| Compound | Space group | Case | Functional | Remark | Result |
|---|---|---|---|---|---|
| Cd5SSeTe3 | R3m, rhombohedral | - | Stillinger-Weber (force field) | - | wavenumber of the lowest-lying optical phonon at the Brillouin zone centre (negative if imaginary) 33.35 cm^-1 |
| Sc5Co4Pd | P4/mmm | -2% biaxial strain in the (001) plane | PBEsol | doubtful | energy difference ΔE with respect to the unstrained lattice 8.528 meV per atom |
| Ir8Li3MgGe4 | I4/mmm, tetragonal | - | PET-OMAD-S (machine-learned potential) | - | B_0 184 GPa |
| hafnium(IV) oxide | Pbcn, orthorhombic | +1.5% uniaxial deformation along [001], cell otherwise fixed | PBEsol | - | uniaxial stress (+ tensile, − compressive) 4.506 GPa |
| Hf3SnSe7Te | P3m1 | - | HSE06 | doubtful: it includes the strain energy of another functional's geometry | formation energy -1.19 eV per atom |
| Zr3Rh | Pm-3n | on the lattice of Nb3Rh | HSEsol | - | mean density of states in a window of roughly ±0.2 eV centred on E_F 0.651 states/eV per atom |
| D1a WNi4 | - | (110) plane strained biaxially by +3% | PBEsol | - | mean density of states in a window of roughly ±0.2 eV centred on E_F 0.966 states/eV per atom; energy difference ΔE with respect to the unstrained lattice 21.73 meV per atom; half-trace of the in-plane stress tensor (compression negative) 9.680 GPa |
| B2PAs | R3m, rhombohedral | (10-10) plane strained biaxially by -1.2% | GFN1-xTB (tight binding) | - | calculated E_gap 1.51 eV |
| BaAg2 | P6/mmm | - | r2SCAN | - | mean density of states in a window of roughly ±0.2 eV centred on E_F 0.382 states/eV per atom; average band velocity magnitude at E_F 6.360 10⁵ m/s; G_VRH 15.73 GPa; Young's modulus (Voigt–Reuss–Hill average) 41.27 GPa; C11 68.95 GPa; C12 38.69 GPa |
| Na2MoF6 | P-31m | +1.5% biaxial strain in the (10-10) plane | HSE06 | - | calculated E_gap 2.27 eV |
| IrBiO4 | C2/c, monoclinic | - | MACE-MPA-0 (machine-learned potential) | without LO-TO splitting | highest Γ-point phonon frequency 644 cm^-1 |
| PdPtSe2O6 | P-1, triclinic | uniaxial strain ε = -1% along [001] | rSCAN | - | CBM effective mass 1.52 mₑ |